| Formula | Space group | System | Method | Remark | Result |
|---|---|---|---|---|---|
| Pt2Al3 intermetallic | P-3m1, #164 | V_{Al}, site of multiplicity 1 and symmetry -3m. | r²SCAN | - | defect relaxation volume (135-site supercell) -5.5 Å^3 |
| PtAl2 intermetallic | Fm-3m, #225 | C_{Pt} | r²SCAN | - | defect relaxation volume (192-site supercell) -15.7 Å^3; d_min(defect–Al) 2.43 Å; Bader charge on the C point-defect atom -2.85 e |
| B2 RuAl | Pm-3m, #221 | Ta_{Ru} | r²SCAN | not checked against measurements | defect relaxation volume 7.2 Å^3; rate of change of formation energy with (001) in-plane biaxial tensile strain -106 meV/%; strain coefficient of the formation energy for uniaxial stress along [100], tension positive -36 meV/% |
| fluorite-type NiSi2 | - | (V_{Si} + Ge_{Si}) complex, in the lowest form on its migration path | RPBE | not checked against measurements | defect relaxation volume -6.6 Å^3 |
| Al3Y intermetallic | P6_3/mmc, #194 | Y_Al–Al_i complex, lowest such form found | r²SCAN | - | defect relaxation volume (96-site supercell) 39.4 Å^3 |
| Ta | Im-3m, #229 | Zr_{Ta} | r²SCAN | - | defect relaxation volume (216-site supercell) 4.1 Å^3; d_min(defect–Ta) 2.92 Å; Bader charge on the Zr point-defect atom 0.96 e |
| molybdenum silicide (Mo3Si) | Pm-3n, #223 | Mo_{Si} | r²SCAN | - | defect relaxation volume (216-site supercell) 6.3 Å^3; d_min(defect–Mo) 2.77 Å; Bader charge on the Mo point-defect atom -0.03 e |
| ZrSiO4 | I41/amd | vacancy of Si, in its lowest form at each charge | DD-r²SCAN | a doubtful state; not checked against measurements | V_rel (q = -1, E_F = VBM) 4.1 Å^3; relaxation volume ΔV_rel of the -1 charge state, Fermi energy at the conduction band edge -0.2 Å^3 |